DFT results

Calculations on a nearest-neighbor N_i–Ti_Hf pair in baddeleyite-type HfO2 (total magnetization (μB): 0 for q = +1, 1 for q = 0, metastable minimum for q = 0) with r2SCAN (remark: one charge is never the lowest (negative U); the host also self-traps holes; such energies were too low in their lab check) yield a vertical emission energy for recombination of a valence band hole with the defect in charge state 0 of 2.26 eV and a vertical absorption energy for exciting a valence band electron to the defect at charge +1 of 3.95 eV.